[optB88-vdW] HfPb2 [Cmcm] (remark: doubtful): density of states within about 0.2 eV of the Fermi level = 0.397 states/eV per atom
[GGA-PBEsol] Cd2S2SeSn [I4mm, No. 107], (110) in-plane biaxial strain of +0.75%: density of states within about 0.2 eV of the Fermi level = 0.170 states/eV per atom, energy relative to the unstrained cell = 0.896 meV/atom, mean in-plane stress, positive in tension = 1.002 GPa
[OFR2] Ti2CoPtSi2 [R3m], on the lattice of Ti2CoNiSi2: density of states within about 0.2 eV of the Fermi level = 0.515 states/eV per atom
[BEEF-vdW] Ni3Pt2Y3 [P-62m, No. 189], with the lattice vectors of Y3Pt2Au3: density of states within about 0.2 eV of the Fermi level = 0.807 states/eV per atom
[r²SCAN] C2MoZr2 [P4/mbm, No. 127]: density of states within about 0.2 eV of the Fermi level = 0.247 states/eV per atom
[GGA-PBEsol] Al6TiW2 [C222, No. 21], under an applied pressure of 12 GPa: density of states within about 0.2 eV of the Fermi level = 0.770 states/eV per atom
[HSE] HfTe [P-6m2]: density of states within about 0.2 eV of the Fermi level = 0.081 states/eV per atom
[HSE] NbSbZr2 [P4/mmm, No. 123]: density of states within about 0.2 eV of the Fermi level = 0.403 states/eV per atom, mean Fermi velocity = 5.517 10⁵ m/s
[GGA-PBEsol] CoIrMo4TaW [Pmm2, No. 25]: density of states within about 0.2 eV of the Fermi level = 1.225 states/eV per atom, spin polarisation near the Fermi level = -3.47 %, largest spin moment on one atom = 0.734 μB
[r²SCAN] AgIr4Ni3 [P-4m2, No. 115]: density of states within about 0.2 eV of the Fermi level = 1.091 states/eV per atom
[PBEsol+U] KS2Sm [R-3m, No. 166]: density of states within about 0.2 eV of the Fermi level = 1.033 states/eV per atom, mean Fermi velocity = 1.186 10⁵ m/s, spin polarisation near the Fermi level = 87.55 %, largest spin moment on one atom = 5.233 μB
[r²SCAN] Sc2Hf2CoIrCu2 [P-4m2], +1.5% biaxial strain in the (100) plane: density of states within about 0.2 eV of the Fermi level = 0.675 states/eV per atom, energy relative to the unstrained cell = 4.875 meV/atom, mean in-plane stress, positive in tension = 3.197 GPa
[r2SCAN+rVV10] MnS8Ti [P422, No. 89]: density of states within about 0.2 eV of the Fermi level = 0.242 states/eV per atom
[r²SCAN] NbNi3Te4 [P-43m, No. 215]: density of states within about 0.2 eV of the Fermi level = 1.138 states/eV per atom
[OFR2] Hf3Sn [Pm-3n]: density of states within about 0.2 eV of the Fermi level = 1.198 states/eV per atom
[r²SCAN] TiGa2 [Cmmm], +1.2% uniaxial strain along [010]: density of states within about 0.2 eV of the Fermi level = 0.398 states/eV per atom, energy relative to the unstrained cell = 0.929 meV/atom, uniaxial stress, positive in tension = 1.952 GPa
[HSE06+D3(BJ)] Hf2TiSe3Te3 [P3m1] (remark: doubtful: the average over energy may be far from the value at the Fermi level itself, and can even change the other way): density of states within about 0.2 eV of the Fermi level = 0.153 states/eV per atom
[vdW-DF2] Al4PdSc5 [P4/mmm, No. 123], with the lattice vectors of Sc5PdGa4 (remark: doubtful): density of states within about 0.2 eV of the Fermi level = 0.479 states/eV per atom
[PBEsol+D3(BJ)-ATM] AlNNb2 [P6_3/mmc, No. 194], (10-10) in-plane biaxial strain of +1.2%: density of states within about 0.2 eV of the Fermi level = 0.284 states/eV per atom
[GGA-PBEsol] InLa2O2 [I4/mmm, No. 139]: density of states within about 0.2 eV of the Fermi level = 0.970 states/eV per atom
[HSE] MgScZr [I4mm, No. 107]: density of states within about 0.2 eV of the Fermi level = 0.426 states/eV per atom, mean Fermi velocity = 4.440 10⁵ m/s
[HSE12] Co5PtCu [I4mm], +0.75% shear strain between [110] and [001] (remark: doubtful: the cells may be in different spin or electronic states, so their differences needn't come from the stated change): density of states within about 0.2 eV of the Fermi level = 0.254 states/eV per atom, spin polarisation near the Fermi level = -19.56 %, largest spin moment on one atom = 2.313 μB
[HSE] Ag2BaPbZn [Imm2, No. 44]: density of states within about 0.2 eV of the Fermi level = 0.329 states/eV per atom
[r²SCAN] cubic InSc3: density of states within about 0.2 eV of the Fermi level = 1.861 states/eV per atom, mean Fermi velocity = 1.806 10⁵ m/s, shear modulus (Hill average) = 33.64 GPa, Young's modulus (Hill average) = 85.83 GPa, elastic constant C11 = 93.89 GPa, elastic constant C12 = 48.66 GPa